Computed values

BaAuBi (P63/mmc) / r²SCAN+rVV10 / plasma frequency: 1.21 eV / rms Fermi velocity: 6.51 ×10⁵ m/s / resistivity times mean free path: 239 ×10⁻¹⁶ Ω m² / lowest plasma frequency: 0.53 eV / highest plasma frequency: 1.43 eV / resistivity times mean free path along best axis: 176 ×10⁻¹⁶ Ω m²
IrPd3B2 (#6) / r2SCAN meta-GGA / plasma frequency: 4.81 eV / rms Fermi velocity: 6.86 ×10⁵ m/s / resistivity times mean free path: 15.0 ×10⁻¹⁶ Ω m² / lowest plasma frequency: 3.59 eV / highest plasma frequency: 5.54 eV / resistivity times mean free path along best axis: 11.2 ×10⁻¹⁶ Ω m²
Ca2MnPt4Ge3 (#115) / r2SCAN meta-GGA / plasma frequency: 3.26 eV / rms Fermi velocity: 3.78 ×10⁵ m/s / resistivity times mean free path: 18.6 ×10⁻¹⁶ Ω m² / lowest plasma frequency: 2.13 eV / highest plasma frequency: 3.70 eV / resistivity times mean free path along best axis: 14.6 ×10⁻¹⁶ Ω m²
Dy3Os (#62) / r2SCAN meta-GGA / plasma frequency: 2.07 eV / rms Fermi velocity: 2.61 ×10⁵ m/s / resistivity times mean free path: 32.5 ×10⁻¹⁶ Ω m² / lowest plasma frequency: 2.03 eV / highest plasma frequency: 2.11 eV / resistivity times mean free path along best axis: 30.5 ×10⁻¹⁶ Ω m²